DFT results

tetragonal GeO2, ε_[001] = -0.8%, uniaxial
functional: HSE06
computed min. direct gap: 3.786 eV
experiment: unstrained GeO2 (rutile, P42/mnm): band gap = 4.68 eV

FrNa2AsSe4 (I-42m, #121)
functional: M06-SX
computed min. direct gap: 2.646 eV

LuCuSnS3 (P21/m, #11)
functional: optB88-vdW
computed min. direct gap: 1.608 eV

Ca2LaNbO6 (R3, #146), ε_biax = +1% in the (0001) plane
functional: HSE06
computed min. direct gap: 5.398 eV

Ca2SnO4 (Pbam, #55), at p = 9 GPa
functional: HSE06
computed min. direct gap: 4.946 eV
experiment: Ca2SnO4 (Pbam) at ambient pressure: band gap = 5.05 eV

TaPtTl (F-43m)
functional: WC
computed min. direct gap: 0.998 eV

K2GaH5 (P4/mmm, #123), keeping the K2AlH5 lattice
functional: evGW@r²SCAN
computed min. direct gap: 4.435 eV

Rb2PtSe2 (Immm, #71)
functional: DD-RSH-CAM
computed min. direct gap: 3.277 eV

NaYO2 (P63/mmc, #194), ε_[11-20] = -1%, uniaxial
functional: DSH
computed min. direct gap: 7.394 eV

CsH2N (Cm, #8)
functional: HSE12
computed min. direct gap: 3.551 eV

RbY2TlS4 (P-6m2, #187), keeping the RbY2TlSe4 lattice
functional: HSE06
computed min. direct gap: 3.523 eV

Mg2ZnBN3 (P63/mmc, #194)
functional: B3LYP
computed min. direct gap: 2.561 eV

AgAu2TeSe3Br (Cm)
functional: HSE06
remark: doubtful: it relaxed to a cell whose proportions differ from the given one's by over 8%
computed min. direct gap: 1.762 eV

Mg3ZnO4 (P-6m2, #187), ε_[11-20] = +3%, uniaxial
functional: r²SCAN+D3(BJ)
computed min. direct gap: 3.232 eV

Ga2AlBP4 (Amm2, #38)
functional: HSE06
computed min. direct gap: 1.742 eV

CdZn2STe2 (C222)
functional: r2SCAN
computed min. direct gap: 0.479 eV